At the DD-r2SCANH level, C6H8O4 in P1, triclinic (at a pressure of 2 GPa) shows a calculated band gap of 6.65 eV.

According to v2-sregTM, VMn2Al5 in I4/mmm, tetragonal has a calculated band gap of 0.00 eV.

At the HSEsol level, CaIn2Te4 in I422, tetragonal shows a calculated band gap of 1.36 eV.

At the LDA level, Pd4CoIr7 in C2 shows a calculated band gap of 0.00 eV.

At the vdW-DF3-opt2 level, PbSe in P42/mnm (on the lattice of HgSe) shows a calculated band gap of 0.00 eV. Experimentally, unstrained PbSe (Fm-3m) has a band gap of 0.27 eV (approximate).

According to r2SCAN0, CaBr2 in R-3m, rhombohedral (cell parameters taken from SrBr2) has a calculated band gap of 6.28 eV.

At the evGW0@r2SCAN level, BaCaTi2O6 in P4/mmm shows a calculated band gap of 3.60 eV.

According to HSE06, Zr2NiAs2 in P6_3/mmc, hexagonal has a calculated band gap of 0.00 eV.